Relaxed structures from a DFT study of these cases:
- bis(ethylcyclopentadienyl)ruthenium adsorbed on a full inhibitor layer of 1,2-ethanedithiol (bound by ethanedithiol → C2H5S2* + ½ H2; 6.1 per nm²) on bare Cu(111)
- the reaction [C2H4S2]H* + Ru(EtCp)2 → [C2H4S2]Ru(EtCp)* + EtCpH (Ru(EtCp)2 = bis(ethylcyclopentadienyl)ruthenium) at a full inhibitor layer of 1,2-ethanedithiol (bound by ethanedithiol → C2H5S2* + ½ H2; 6.1 per nm²) on bare Cu(111)
- the reaction Ru(EtCp)2 → C14H17Ru* + H* (by C-H scission; Ru(EtCp)2 = bis(ethylcyclopentadienyl)ruthenium) at a full inhibitor layer of 1,2-ethanedithiol (bound by ethanedithiol → C2H5S2* + ½ H2; 6.1 per nm²) on bare Cu(111)
- the reaction Ru(EtCp)2 → Ru(EtCp)* + EtCp* (Ru(EtCp)2 = bis(ethylcyclopentadienyl)ruthenium) at a full inhibitor layer of 1,2-ethanedithiol (bound by ethanedithiol → C2H5S2* + ½ H2; 6.1 per nm²) on bare Cu(111)
- bis(ethylcyclopentadienyl)ruthenium adsorbed on a full inhibitor layer of 1,2-ethanedithiol (bound by ethanedithiol → C2H5S2* + ½ H2; 6.1 per nm²), less one molecule per cell, on bare Cu(111)
- the reaction [C2H4S2]H* + Ru(EtCp)2 → [C2H4S2]Ru(EtCp)* + EtCpH (Ru(EtCp)2 = bis(ethylcyclopentadienyl)ruthenium) at a full inhibitor layer of 1,2-ethanedithiol (bound by ethanedithiol → C2H5S2* + ½ H2; 6.1 per nm²), less one molecule per cell, on bare Cu(111)
- the reaction Ru(EtCp)2 → C14H17Ru* + H* (by C-H scission; Ru(EtCp)2 = bis(ethylcyclopentadienyl)ruthenium) at a full inhibitor layer of 1,2-ethanedithiol (bound by ethanedithiol → C2H5S2* + ½ H2; 6.1 per nm²), less one molecule per cell, on bare Cu(111)
- the reaction Ru(EtCp)2 → Ru(EtCp)* + EtCp* (Ru(EtCp)2 = bis(ethylcyclopentadienyl)ruthenium) at a full inhibitor layer of 1,2-ethanedithiol (bound by ethanedithiol → C2H5S2* + ½ H2; 6.1 per nm²), less one molecule per cell, on bare Cu(111)

They can include metastable forms and reference structures, such as a clean host or a free molecule. Learned potentials proposed many of the starting structures, and made any amorphous part.

A slab (C30Cu108H58RuS16), relaxed in r2SCAN+rVV10 with the first 54 atoms held:
213
Lattice="13.0813 0 0 -6.5407 11.3288 0 0 0 30" pbc="T T F"
Cu 2.907 0 6
Cu 7.267 0 6
Cu 11.628 0 6
Cu 0.727 1.259 6
Cu 5.087 1.259 6
Cu 9.448 1.259 6
Cu -1.454 2.518 6
Cu 2.907 2.518 6
Cu 7.267 2.518 6
Cu 0.727 3.776 6
Cu 5.087 3.776 6
Cu 9.448 3.776 6
Cu -1.454 5.035 6
Cu 2.907 5.035 6
Cu 7.267 5.035 6
Cu -3.634 6.294 6
Cu 0.727 6.294 6
Cu 5.087 6.294 6
Cu -1.454 7.553 6
Cu 2.907 7.553 6
Cu 7.267 7.553 6
Cu -3.634 8.811 6
Cu 0.727 8.811 6
Cu 5.087 8.811 6
Cu -5.814 10.07 6
Cu -1.453 10.07 6
Cu 2.907 10.07 6
Cu 1.454 0 8.056
Cu 5.814 0 8.056
Cu 10.174 0 8.056
Cu -0.727 1.259 8.056
Cu 3.634 1.259 8.056
Cu 7.994 1.259 8.056
Cu 1.454 2.518 8.056
Cu 5.814 2.518 8.056
Cu 10.174 2.518 8.056
Cu -0.727 3.776 8.056
Cu 3.634 3.776 8.056
Cu 7.994 3.776 8.056
Cu -2.907 5.035 8.056
Cu 1.454 5.035 8.056
Cu 5.814 5.035 8.056
Cu -0.727 6.294 8.056
Cu 3.634 6.294 8.056
Cu 7.994 6.294 8.056
Cu -2.907 7.553 8.056
Cu 1.454 7.553 8.056
Cu 5.814 7.553 8.056
Cu -5.087 8.811 8.056
Cu -0.727 8.811 8.056
Cu 3.634 8.811 8.056
Cu -2.907 10.07 8.056
Cu 1.454 10.07 8.056
Cu 5.814 10.07 8.056
Cu 10.908 1.236 10.114
Cu 2.187 1.259 10.125
Cu 6.534 1.266 10.09
Cu -0.007 2.497 10.083
Cu 4.342 2.497 10.104
Cu 8.71 2.49 10.083
Cu 2.158 3.752 10.113
Cu 6.547 3.77 10.102
Cu 10.891 3.751 10.122
Cu -0.004 5.03 10.097
Cu 4.358 5.045 10.064
Cu -2.18 6.266 10.097
Cu 2.164 6.297 10.067
Cu 6.536 6.267 10.09
Cu -4.347 7.529 10.102
Cu -0.016 7.543 10.135
Cu -2.182 8.805 10.108
Cu 2.182 8.815 10.096
Cu 6.545 8.811 10.12
Cu 4.348 10.041 10.079
Cu -4.358 10.057 10.11
Cu -0.007 10.059 10.089
Cu -2.188 11.319 10.128
Cu 2.155 11.316 10.136
Cu 6.541 11.303 10.111
Cu 8.708 5.017 10.156
Cu 4.358 7.538 10.161
Cu 5.066 3.796 12.044
Cu 2.907 5.04 12.036
Cu 0.729 1.243 12.106
Cu 9.478 1.226 12.128
Cu 5.087 1.335 12.144
Cu 0.728 3.741 12.13
Cu -1.451 5.005 12.135
Cu 0.732 6.21 12.148
Cu 7.284 7.52 12.075
Cu -3.636 8.805 12.139
Cu 0.732 8.869 12.115
Cu -1.452 9.996 12.146
Cu 5.103 11.258 12.124
Cu 7.233 0.027 12.157
Cu 11.65 2.412 12.171
Cu 2.919 2.563 12.233
Cu 7.226 2.561 12.157
Cu 9.464 3.72 12.164
Cu 7.256 5.049 12.226
Cu 9.449 6.185 12.182
Cu 5.055 6.293 12.207
Cu -1.445 7.514 12.156
Cu 2.903 7.547 12.152
Cu 5.128 8.777 12.173
Cu 7.284 9.993 12.21
Cu 2.876 10.107 12.171
Cu -3.594 11.326 12.161
S 8.644 2.475 13.932
S -2.914 7.387 13.935
S 1.348 7.538 13.876
S -0.923 11.265 13.92
S -0.616 3.595 13.982
S 4.265 9.959 13.982
S -4.947 11.133 13.972
S 6.012 5.503 14.112
S 3.198 2.781 14.548
H 11.46 0.908 14.605
H 4.214 3.679 14.65
H 1.858 4.79 14.58
H 6.188 7.843 14.709
H 8.491 4.636 15.011
H -1.309 5.982 15.067
H 0.835 10.041 15.053
C 4.862 11.283 15.138
C 1.93 3.916 15.231
H 3.07 6.464 15.191
C 6.523 6.922 15.193
H -3.174 10.02 15.181
H 7.52 0.475 15.266
C 8.828 3.656 15.35
H 7.614 6.933 15.256
C 0.29 10.959 15.288
C 0.574 3.248 15.376
C -1.811 6.908 15.354
C 2.422 7.323 15.37
H -1.067 7.701 15.441
H 3.041 8.22 15.444
C -4.215 10.228 15.429
H 5.874 11.003 15.435
H 0.65 2.162 15.475
H -4.755 9.284 15.511
H 9.895 3.701 15.584
H 9.474 0.38 15.977
H 6.934 3.176 16.248
H 2.309 4.218 16.209
C 10.459 0.058 16.311
H 0.074 3.646 16.263
H 0.833 6.312 16.426
C 7.996 3.142 16.506
H -3.459 6.055 16.464
H 4.804 6.567 16.464
C 5.874 6.756 16.549
C -2.632 6.75 16.612
C 1.527 7.143 16.571
H -1.17 10.032 16.59
C -0.463 10.865 16.597
H 2.809 0.626 16.65
H 8.256 2.109 16.743
H 0.935 8.044 16.746
H 5.703 9.119 16.714
C -4.331 11.042 16.7
H 5.502 0.443 16.798
H 11.243 2.259 16.751
H 3.795 10.434 16.83
H 1.177 0.003 16.914
H -3.045 7.702 16.946
H 6.317 5.928 17.107
H 4.446 4.174 17.354
S 11.096 1.208 17.58
S 6.115 8.213 17.62
C 4.129 3.392 18.031
S 8.174 4.139 18.02
S -1.684 6.003 17.982
S 0.623 10.515 18.021
H 7.81 0.366 18.052
S 2.442 6.712 18.078
H -4.618 9.133 18.067
S -3.673 10.096 18.116
H -0.873 7.046 18.235
H 3.175 7.84 18.154
H 9.441 3.775 18.286
H 6.008 2.222 18.404
H 1.955 3.856 18.383
C 4.951 2.355 18.574
C 2.813 3.226 18.573
H 1.065 0.896 19.442
C 4.143 1.56 19.445
C 2.811 2.091 19.445
H 4.486 0.705 20.006
C 1.612 1.536 20.146
Ru 4.213 3.607 20.191
H 6.133 5.814 20.258
H 0.937 2.361 20.395
H 1.094 4.768 20.615
H 3.537 6.423 20.648
C 5.441 5.273 20.887
C 4.065 5.593 21.091
H -4.015 11.171 21.139
C 1.942 0.728 21.393
H 1.277 6.312 21.436
C 1.074 5.252 21.594
H 6.698 3.615 21.714
C 5.742 4.113 21.661
H 1.032 0.393 21.892
C 3.499 4.631 21.989
H 0.068 5.164 22.006
H 2.524 1.326 22.097
C 4.548 3.719 22.339
C 2.101 4.618 22.525
H 1.819 3.584 22.744
H 4.447 2.874 23.004
H 2.089 5.145 23.488

A slab (C30Cu108H58RuS16), relaxed in r2SCAN+rVV10 with the first 54 atoms held:
213
Lattice="13.0813 0 0 -6.5407 11.3288 0 0 0 30" pbc="T T F"
Cu 2.907 0 6
Cu 7.267 0 6
Cu 11.628 0 6
Cu 0.727 1.259 6
Cu 5.087 1.259 6
Cu 9.448 1.259 6
Cu -1.454 2.518 6
Cu 2.907 2.518 6
Cu 7.267 2.518 6
Cu 0.727 3.776 6
Cu 5.087 3.776 6
Cu 9.448 3.776 6
Cu -1.454 5.035 6
Cu 2.907 5.035 6
Cu 7.267 5.035 6
Cu -3.634 6.294 6
Cu 0.727 6.294 6
Cu 5.087 6.294 6
Cu -1.454 7.553 6
Cu 2.907 7.553 6
Cu 7.267 7.553 6
Cu -3.634 8.811 6
Cu 0.727 8.811 6
Cu 5.087 8.811 6
Cu -5.814 10.07 6
Cu -1.453 10.07 6
Cu 2.907 10.07 6
Cu 1.454 0 8.056
Cu 5.814 0 8.056
Cu 10.174 0 8.056
Cu -0.727 1.259 8.056
Cu 3.634 1.259 8.056
Cu 7.994 1.259 8.056
Cu 1.454 2.518 8.056
Cu 5.814 2.518 8.056
Cu 10.174 2.518 8.056
Cu -0.727 3.776 8.056
Cu 3.634 3.776 8.056
Cu 7.994 3.776 8.056
Cu -2.907 5.035 8.056
Cu 1.454 5.035 8.056
Cu 5.814 5.035 8.056
Cu -0.727 6.294 8.056
Cu 3.634 6.294 8.056
Cu 7.994 6.294 8.056
Cu -2.907 7.553 8.056
Cu 1.454 7.553 8.056
Cu 5.814 7.553 8.056
Cu -5.087 8.811 8.056
Cu -0.727 8.811 8.056
Cu 3.634 8.811 8.056
Cu -2.907 10.07 8.056
Cu 1.454 10.07 8.056
Cu 5.814 10.07 8.056
Cu 10.909 1.241 10.115
Cu 2.188 1.261 10.121
Cu 6.534 1.26 10.086
Cu -0.005 2.5 10.086
Cu 4.342 2.494 10.106
Cu 8.711 2.488 10.08
Cu 2.163 3.751 10.113
Cu 6.545 3.77 10.092
Cu 10.893 3.755 10.121
Cu -0.004 5.034 10.101
Cu 4.359 5.045 10.065
Cu -2.183 6.274 10.1
Cu 2.165 6.294 10.068
Cu 6.533 6.267 10.087
Cu -0.01 7.542 10.141
Cu 8.728 7.528 10.096
Cu -2.181 8.799 10.119
Cu 2.18 8.816 10.103
Cu 6.541 8.808 10.112
Cu -0.004 10.049 10.099
Cu 4.349 10.045 10.078
Cu -4.361 10.06 10.099
Cu -2.186 11.312 10.133
Cu 2.161 11.318 10.132
Cu 6.542 11.31 10.114
Cu 8.707 5.019 10.153
Cu 4.35 7.538 10.158
Cu 5.066 3.795 12.045
Cu 2.918 5.04 12.042
Cu 7.247 0.015 12.14
Cu 9.479 1.237 12.138
Cu 0.738 1.261 12.111
Cu 5.079 1.323 12.142
Cu 7.213 2.562 12.134
Cu 0.749 3.755 12.124
Cu -1.458 5.017 12.132
Cu 7.271 7.513 12.074
Cu -3.652 8.797 12.119
Cu 5.11 11.275 12.126
Cu 11.649 2.426 12.173
Cu 2.929 2.564 12.246
Cu 9.452 3.721 12.154
Cu 7.255 5.041 12.215
Cu 0.752 6.215 12.161
Cu 9.435 6.201 12.183
Cu 5.053 6.3 12.208
Cu -1.411 7.511 12.171
Cu 2.896 7.545 12.161
Cu 0.747 8.841 12.153
Cu 5.112 8.774 12.159
Cu -1.456 9.989 12.163
Cu 7.271 9.974 12.188
Cu 2.875 10.099 12.168
Cu -3.609 11.318 12.156
S 8.6 2.423 13.923
S -0.585 3.598 13.948
S -2.835 7.357 13.925
S -5.032 11.162 13.938
S -0.806 11.259 13.91
S 1.36 7.48 13.963
S 4.286 10.103 13.954
S 6.039 5.532 14.098
S 3.171 2.747 14.581
H 4.183 3.64 14.722
H 1.847 4.767 14.753
H 6.191 7.852 14.835
H 8.717 4.61 14.949
H 10.545 0.956 14.964
H 7.744 7.003 15.001
H 12.23 0.381 15.074
H 3.23 6.432 15.14
C 11.182 0.102 15.203
H 7.792 0.201 15.154
C 6.665 6.921 15.158
H 3.286 8.202 15.23
H 0.668 9.849 15.192
C 9.039 3.618 15.268
C 1.892 3.839 15.326
H -1.415 5.913 15.262
C 2.634 7.33 15.314
H -3.072 10.765 15.289
C 0.374 10.895 15.297
H 0.597 2.086 15.41
C 0.527 3.175 15.376
H 10.127 3.599 15.364
H -4.219 9.404 15.363
C -4.121 10.489 15.41
C -2.183 6.648 15.513
H -0.771 8.219 15.881
H -3.018 6.145 16.005
H -0.017 3.515 16.261
H 2.25 4.043 16.337
H 7.263 3.281 16.436
C -1.646 7.777 16.361
C 8.347 3.188 16.543
H -2.387 8.561 16.512
C 6.326 6.601 16.596
C 1.899 7.303 16.635
C 4.368 10.895 16.59
C -0.324 11.189 16.607
H 1.914 0.801 16.736
H 5.923 0.911 16.656
H 1.251 6.426 16.707
H 5.245 6.553 16.744
H 1.271 8.188 16.742
H -1.23 10.595 16.727
H 3.324 10.586 16.694
C -4.714 11.043 16.685
H 8.583 2.152 16.795
H 5.008 10.041 16.825
H -5.765 10.762 16.77
H 6.754 5.648 16.909
H 4.712 4.428 17.374
H 12.446 1.001 17.732
H 8.194 7.628 17.655
S 6.878 7.886 17.757
S 11.117 0.85 17.872
H 10.084 3.85 18.015
S 8.8 4.249 17.957
S -1.103 7.213 18.012
H 3.43 8.481 18.026
C 4.411 3.683 18.096
S 2.993 7.209 18.087
S 0.747 10.877 18.057
S -3.9 10.345 18.167
H 0.32 9.622 18.307
H -2.958 11.299 18.292
H 6.257 2.429 18.374
C 5.221 2.622 18.607
H 2.297 4.272 18.592
H -2.325 7.201 18.572
C 3.131 3.597 18.734
C 4.437 1.882 19.55
C 3.134 2.48 19.632
H 1.315 1.398 19.768
H 4.788 1.035 20.121
H 6.683 6.02 20.103
Ru 4.659 3.928 20.242
C 1.961 1.995 20.426
H 1.367 2.859 20.74
H 4.169 6.774 20.67
C 6.023 5.532 20.805
H 1.657 5.302 20.856
C 4.684 5.93 21.103
H 2.827 0.222 21.326
C 2.34 1.149 21.634
H 7.243 3.814 21.565
C 6.316 4.369 21.579
H 1.98 6.829 21.666
C 1.73 5.781 21.835
C 4.135 5.018 22.062
H 1.455 0.878 22.211
H 3.029 1.692 22.284
H 0.75 5.747 22.313
C 5.155 4.054 22.352
C 2.78 5.087 22.695
H 2.455 4.07 22.936
H 5.056 3.225 23.037
H 2.865 5.612 23.655

A slab (C30Cu108H58RuS16), relaxed in r2SCAN+rVV10 with the first 54 atoms held:
213
Lattice="13.0813 0 0 -6.5407 11.3288 0 0 0 30" pbc="T T F"
Cu 2.907 0 6
Cu 7.267 0 6
Cu 11.628 0 6
Cu 0.727 1.259 6
Cu 5.087 1.259 6
Cu 9.448 1.259 6
Cu -1.454 2.518 6
Cu 2.907 2.518 6
Cu 7.267 2.518 6
Cu 0.727 3.776 6
Cu 5.087 3.776 6
Cu 9.448 3.776 6
Cu -1.454 5.035 6
Cu 2.907 5.035 6
Cu 7.267 5.035 6
Cu -3.634 6.294 6
Cu 0.727 6.294 6
Cu 5.087 6.294 6
Cu -1.454 7.553 6
Cu 2.907 7.553 6
Cu 7.267 7.553 6
Cu -3.634 8.811 6
Cu 0.727 8.811 6
Cu 5.087 8.811 6
Cu -5.814 10.07 6
Cu -1.453 10.07 6
Cu 2.907 10.07 6
Cu 1.454 0 8.056
Cu 5.814 0 8.056
Cu 10.174 0 8.056
Cu -0.727 1.259 8.056
Cu 3.634 1.259 8.056
Cu 7.994 1.259 8.056
Cu 1.454 2.518 8.056
Cu 5.814 2.518 8.056
Cu 10.174 2.518 8.056
Cu -0.727 3.776 8.056
Cu 3.634 3.776 8.056
Cu 7.994 3.776 8.056
Cu -2.907 5.035 8.056
Cu 1.454 5.035 8.056
Cu 5.814 5.035 8.056
Cu -0.727 6.294 8.056
Cu 3.634 6.294 8.056
Cu 7.994 6.294 8.056
Cu -2.907 7.553 8.056
Cu 1.454 7.553 8.056
Cu 5.814 7.553 8.056
Cu -5.087 8.811 8.056
Cu -0.727 8.811 8.056
Cu 3.634 8.811 8.056
Cu -2.907 10.07 8.056
Cu 1.454 10.07 8.056
Cu 5.814 10.07 8.056
Cu 10.907 1.235 10.113
Cu 2.19 1.254 10.085
Cu 6.539 1.278 10.096
Cu -0.007 2.486 10.064
Cu 4.373 2.52 10.114
Cu 8.695 2.494 10.096
Cu 2.156 3.765 10.061
Cu 10.885 3.753 10.119
Cu -0.009 5.043 10.081
Cu 4.38 5.021 10.131
Cu 8.709 5.012 10.126
Cu -2.176 6.265 10.107
Cu 2.177 6.276 10.07
Cu 6.535 6.271 10.083
Cu -4.348 7.541 10.11
Cu 4.349 7.545 10.126
Cu -0.017 7.555 10.128
Cu -2.176 8.812 10.114
Cu 2.178 8.825 10.093
Cu 6.553 8.802 10.116
Cu -4.347 10.047 10.121
Cu 4.36 10.033 10.092
Cu -0.002 10.061 10.092
Cu -2.178 11.326 10.136
Cu 2.171 11.321 10.127
Cu 6.54 11.301 10.11
Cu 6.501 3.775 10.173
Cu 7.276 0.047 12.123
Cu 9.492 1.241 12.14
Cu 0.745 1.265 12.091
Cu 2.9 2.542 12.096
Cu 0.713 3.749 12.052
Cu 2.888 5.02 12.08
Cu 0.722 6.226 12.12
Cu 9.472 6.181 12.142
Cu 2.873 7.546 12.108
Cu 7.321 7.534 12.1
Cu 0.743 8.866 12.141
Cu 5.114 11.263 12.147
Cu 2.952 0.037 12.151
Cu 5.088 1.326 12.152
Cu 11.663 2.407 12.15
Cu 7.195 2.589 12.201
Cu 9.447 3.721 12.156
Cu -1.437 5.01 12.17
Cu 7.247 5.032 12.173
Cu 5.011 6.307 12.16
Cu -1.452 7.516 12.167
Cu -3.607 8.829 12.192
Cu 5.119 8.781 12.179
Cu -1.439 10.015 12.157
Cu 7.296 10.003 12.173
Cu 2.889 10.099 12.17
Cu 5.035 3.783 12.68
H 3.341 3.809 13.113
S 8.672 2.446 13.944
S -0.767 3.647 13.933
S 6.452 6.551 13.895
S 1.282 7.448 13.898
S -0.665 11.185 13.92
S -5.025 11.266 13.91
S -2.932 7.545 13.966
S 4.26 10.071 13.992
H 1.343 2.685 14.604
H 1.396 4.464 14.614
C 5.401 3.432 14.666
H 3.601 7.362 14.676
H 5.389 2.345 14.773
H 6.416 3.785 14.846
C 0.811 3.592 14.904
H 12.209 0.439 15.013
H 1.517 11.193 14.99
H 10.487 0.872 15.097
H 8.628 4.589 15.082
C 2.641 7.069 15.106
H 7.42 8.449 15.077
C 11.209 0.066 15.244
H 2.623 5.989 15.238
C 9.103 3.634 15.311
H 10.187 3.753 15.284
H -0.876 7.516 15.261
H -1.668 9.103 15.294
H 0.629 9.673 15.273
C 0.552 10.761 15.264
H 3.451 0.019 15.364
H 3.396 3.829 15.391
C 6.706 7.671 15.35
C -1.83 8.028 15.39
H -3.89 9.766 15.404
C -4.054 10.843 15.439
H 4.524 5.163 15.637
H 5.733 8.113 15.569
C 4.427 4.075 15.665
H -1.09 5.19 15.908
H 2.391 8.866 16.246
H 8.214 6.445 16.271
C 0.538 3.57 16.385
C 2.379 7.788 16.404
H 6.484 1.078 16.504
H 6.562 5.882 16.503
C 7.193 6.769 16.458
C 8.641 3.052 16.629
C 4.591 10.806 16.637
C 0.03 11.323 16.563
H 1.518 1.008 16.667
H -0.072 2.706 16.663
H 7.551 3.018 16.688
C -2.487 7.669 16.702
H -5.819 10.764 16.67
C -4.849 11.26 16.658
H 9.021 2.035 16.754
H -2.682 6.596 16.776
H 1.413 7.51 16.831
H -3.439 8.184 16.834
H 5.275 9.964 16.755
H -0.962 10.932 16.8
H 3.808 1.531 16.875
H 1.491 3.518 16.926
H 3.585 10.456 16.869
S -0.269 5.087 16.974
C 4.706 3.555 17.053
C 4.392 2.222 17.462
S 3.709 7.492 17.606
H 10.48 4.03 17.817
H 3.497 6.166 17.807
S 11.57 0.695 17.929
S 1.133 11.013 17.977
C 5.546 4.106 18.081
S 9.149 4.066 18.054
H 5.935 5.111 18.132
S 7.148 7.598 18.09
S -1.434 8.093 18.133
H 0.92 9.685 18.052
H 10.312 1.065 18.228
H -1.884 9.362 18.244
S -4.013 10.861 18.23
H -4.526 9.611 18.313
H 8.26 7.011 18.572
C 5.075 1.924 18.679
H 0.733 3.093 18.991
H 1.6 5.665 19.033
C 5.798 3.095 19.061
Ru 3.684 3.52 19.08
H 5.056 0.986 19.211
C 1.536 3.493 19.591
C 1.998 4.846 19.614
H 6.416 3.203 19.939
H 4.05 6.79 20.195
C 2.275 2.758 20.559
C 3.034 4.956 20.6
H 2.162 1.705 20.769
C 3.731 6.197 21.055
C 3.191 3.657 21.181
H 1.948 7.381 21.404
H 4.638 5.912 21.594
C 2.836 7.056 21.949
H 3.901 3.407 21.955
H 3.367 7.946 22.29
H 2.503 6.498 22.826

A slab (C30Cu108H58RuS16), relaxed in r2SCAN+rVV10 with the first 54 atoms held:
213
Lattice="13.0813 0 0 -6.5407 11.3288 0 0 0 30" pbc="T T F"
Cu 2.907 0 6
Cu 7.267 0 6
Cu 11.628 0 6
Cu 0.727 1.259 6
Cu 5.087 1.259 6
Cu 9.448 1.259 6
Cu -1.454 2.518 6
Cu 2.907 2.518 6
Cu 7.267 2.518 6
Cu 0.727 3.776 6
Cu 5.087 3.776 6
Cu 9.448 3.776 6
Cu -1.454 5.035 6
Cu 2.907 5.035 6
Cu 7.267 5.035 6
Cu -3.634 6.294 6
Cu 0.727 6.294 6
Cu 5.087 6.294 6
Cu -1.454 7.553 6
Cu 2.907 7.553 6
Cu 7.267 7.553 6
Cu -3.634 8.811 6
Cu 0.727 8.811 6
Cu 5.087 8.811 6
Cu -5.814 10.07 6
Cu -1.453 10.07 6
Cu 2.907 10.07 6
Cu 1.454 0 8.056
Cu 5.814 0 8.056
Cu 10.174 0 8.056
Cu -0.727 1.259 8.056
Cu 3.634 1.259 8.056
Cu 7.994 1.259 8.056
Cu 1.454 2.518 8.056
Cu 5.814 2.518 8.056
Cu 10.174 2.518 8.056
Cu -0.727 3.776 8.056
Cu 3.634 3.776 8.056
Cu 7.994 3.776 8.056
Cu -2.907 5.035 8.056
Cu 1.454 5.035 8.056
Cu 5.814 5.035 8.056
Cu -0.727 6.294 8.056
Cu 3.634 6.294 8.056
Cu 7.994 6.294 8.056
Cu -2.907 7.553 8.056
Cu 1.454 7.553 8.056
Cu 5.814 7.553 8.056
Cu -5.087 8.811 8.056
Cu -0.727 8.811 8.056
Cu 3.634 8.811 8.056
Cu -2.907 10.07 8.056
Cu 1.454 10.07 8.056
Cu 5.814 10.07 8.056
Cu 8.715 0.001 10.108
Cu 10.912 1.242 10.122
Cu 2.199 1.269 10.112
Cu 6.528 1.267 10.105
Cu -0.003 2.49 10.075
Cu 4.349 2.514 10.102
Cu 8.715 2.491 10.083
Cu 2.189 3.754 10.077
Cu 6.521 3.777 10.119
Cu 10.885 3.751 10.122
Cu -0.007 5.029 10.082
Cu 4.359 5.037 10.123
Cu 8.725 5.009 10.128
Cu -2.173 6.258 10.102
Cu 2.173 6.287 10.063
Cu 6.536 6.274 10.078
Cu 8.723 7.528 10.125
Cu 4.345 7.556 10.116
Cu -2.19 8.797 10.08
Cu 2.158 8.828 10.129
Cu 6.558 8.795 10.132
Cu 4.352 10.043 10.081
Cu -4.356 10.055 10.112
Cu -0.003 10.055 10.107
Cu -2.188 11.324 10.13
Cu 6.545 11.299 10.112
Cu 0.002 7.567 10.153
Cu 7.275 0.064 12.114
Cu 0.758 1.249 12.099
Cu 9.495 1.25 12.146
Cu 7.224 2.551 12.127
Cu 0.757 3.734 12.065
Cu 2.877 5.064 12.112
Cu 0.689 6.238 12.108
Cu 5.011 6.31 12.146
Cu -1.456 7.523 12.122
Cu 2.883 7.573 12.122
Cu 5.126 8.784 12.143
Cu -1.512 10.044 12.105
Cu 2.887 10.116 12.147
Cu 5.119 11.28 12.145
Cu 2.918 0.013 12.163
Cu 5.046 1.288 12.161
Cu -1.397 2.428 12.164
Cu 9.434 3.699 12.178
Cu 5.06 3.778 12.181
Cu -1.422 4.985 12.173
Cu 7.282 5.021 12.152
Cu 9.473 6.16 12.16
Cu 7.275 7.486 12.153
Cu -3.638 8.806 12.159
Cu 7.292 9.985 12.2
Cu 2.984 2.547 12.336
Cu 0.691 8.887 12.311
H 2.137 3.866 13.008
S 6.366 6.208 13.942
S 1.579 7.215 13.927
S -2.893 7.442 13.895
S 4.282 10.003 13.937
S -0.139 10.491 13.949
S 8.497 2.427 13.975
S -1.217 3.679 14.024
S -5.007 11.207 13.964
C 4.55 2.6 14.06
H 5.287 3.417 14.19
H 5.137 1.694 14.28
H 0.99 2.843 14.466
C 0.346 3.552 14.977
H 2.933 3.689 15.018
H 0.823 4.535 14.97
H 6.585 8.401 14.987
H 12.233 0.259 15.09
H 3.391 6.151 15.147
H 10.516 0.726 15.174
H 2.797 1.946 15.181
C 3.506 2.777 15.192
H 9.638 4.166 15.232
H 7.874 4.44 15.152
H -1.042 6.578 15.19
H 1.887 10.871 15.185
C 8.657 3.7 15.327
C -1.72 7.42 15.339
C 6.913 7.398 15.268
H 8.003 7.357 15.269
H -1.156 8.354 15.278
H -3.897 9.542 15.285
H -2.991 11.063 15.324
C 4.678 11.224 15.274
C 2.729 6.989 15.371
H 3.326 7.905 15.398
C 0.993 10.287 15.402
C -3.986 10.621 15.411
H 1.253 9.232 15.464
H -0.267 2.022 16.357
C 0.126 3.039 16.374
H 6.662 0.536 16.538
C 4.18 2.905 16.526
C 1.917 6.806 16.642
C 6.322 6.93 16.578
H 5.237 7.04 16.577
C -2.513 7.308 16.621
H 1.064 7.488 16.649
C 4.556 10.509 16.603
C 0.269 10.791 16.624
H 7.513 2.53 16.729
C 8.491 3.01 16.664
H 4.31 5.111 16.696
H 1.515 5.795 16.73
H -3 6.335 16.703
H -3.283 8.077 16.67
H 5.287 9.702 16.674
H 3.555 10.094 16.738
H -0.709 10.317 16.735
H -5.702 10.588 16.717
C -4.69 10.992 16.7
H 1.794 0.744 16.836
H 9.264 2.258 16.839
H 6.567 5.884 16.759
H 1.085 3.048 16.903
C 4.579 4.148 17.093
H 4.669 0.825 17.15
S -1.047 4.11 17.247
C 4.769 1.882 17.328
S 11.379 0.375 17.957
H 9.845 4.417 17.985
H -0.781 6.498 18.035
S 6.877 7.896 18.012
S 8.52 4.195 18.051
S -1.519 7.624 18.116
C 5.441 3.907 18.203
S 2.846 7.193 18.167
H 8.069 7.289 18.153
S -3.862 10.292 18.168
S 1.185 10.519 18.175
C 5.572 2.49 18.348
H -0.979 3.497 18.441
H 3.29 5.937 18.396
H 0.665 9.301 18.421
H 3.399 0.066 18.456
Ru 3.53 3.059 18.706
H 0.788 1.915 18.835
H 5.902 4.664 18.818
H 4.411 10.903 18.947
H 1.054 4.635 18.973
H 6.173 1.97 19.08
C 1.518 2.476 19.4
C 1.654 3.896 19.483
C 2.503 1.9 20.254
H 2.639 0.845 20.434
C 2.717 4.184 20.39
H 3.053 5.171 20.667
C 3.253 2.948 20.871
H 5.973 3.808 20.981
H 4.761 1.765 21.766
C 4.318 2.755 21.904
C 5.41 3.817 21.915
H 4.996 4.818 22.048
H 6.109 3.639 22.732
H 3.827 2.732 22.886
